- CaIn₂Sn₂ in P3̄m1, no. 164: PBEsol formation enthalpy -0.27 eV per atom
- Zr₂CuAl in I4/mmm, no. 139: AM05 formation enthalpy -0.26 eV per atom
- Al₃W₂Mo in P2/m, no. 10: HSE06 formation enthalpy 0.03 eV per atom
- Ca2AgSn in Fm-3m: OFR2 formation enthalpy -0.53 eV per atom
- Be₂Si₂PSb₃ in C2, no. 5: PBEsol formation enthalpy 0.00 eV per atom
- ZnNiSb in F-43m: r2SCAN formation enthalpy -0.24 eV per atom
- In₄Si₃GeO₁₄ in P1, no. 1: HSE06 formation enthalpy -2.18 eV per atom
- HfZrSn₂O₈ in Immm, no. 71: LDA (remark: doubtful: it includes the strain energy of another functional's geometry) formation enthalpy -2.97 eV per atom